Calculated properties

rev-vdW-DF2 on r2SCAN+rVV10 geometries run on amorphous silicon oxycarbide with 9% C and no H (modelled as Si42C10O64), reaction Si-O + H2S → Si-SH + H-O of one molecule with one Si-O bond, at one 1.63 Å bond picked as typical, with the attacked Si bonded to 4 O, and the leaving O to 2 Si at an angle of 134° to the bond (remark: barely checked against measurements; the glass is a bond-switching model; probably about 0.2 eV too low, to judge by coupled cluster on molecules) finished: TS energy (relative to the isolated molecule and bare glass) = 2.35 eV, ΔE‡ relative to the molecule's lowest minimum beside the bond = 2.83 eV
r2SCAN on r2SCAN+rVV10 geometries run on organosilicate glass (SiCOH) with 25% of its bridges as Si-CH2-Si (Si32C16O48H32 model), reaction Si-C + H2S → Si-SH + H-C of one molecule with one Si-C bond, one bond chosen as representative, 1.86 Å long, coordination 2 O + 2 C at the attacked Si and 2 H + 2 Si at the leaving C, angles to the bond at that C 107°, 110°, 115° (remark: barely checked against measurements; the glass is a bond-switching model; probably about 0.2 eV too low, to judge by coupled cluster on molecules) finished: TS energy (relative to the isolated molecule and bare glass) = 2.86 eV, ΔE‡ relative to the molecule's lowest minimum beside the bond = 3.03 eV
PBE0-D3(BJ) on r2SCAN+rVV10 geometries run on a-TiO2, reaction Ti-O + CH3OH → Ti-OCH3 + H-O of one molecule with one Ti-O bond, for one 2.08 Å Ti–O bond chosen for its low-energy transition state, attacked Ti coordinated by 5 O, leaving O by 2 Ti, Ti–O–Ti angle 143° (remark: barely checked against measurements; a learned potential made the glass; other bonds change too; probably about 0.2 eV too low, to judge by coupled cluster on molecules; the search is unsure in glasses with a metal; the attacked bond doesn't fully break) finished: TS energy (relative to the isolated molecule and bare glass) = 0.11 eV, ΔE‡ relative to the molecule's lowest minimum beside the bond = 0.22 eV
r2SCAN+rVV10 run on a-ZrO2, reaction Zr-O + HBr → Zr-Br + H-O of one molecule with one Zr-O bond, lowest located in a site search for this bond type (remark: barely checked against measurements; a learned potential made the glass; probably about 0.2 eV too low, to judge by coupled cluster on molecules; the search is unsure in glasses with a metal; the molecule may have easier ways to react) finished: TS energy (relative to the isolated molecule and bare glass) = 1.22 eV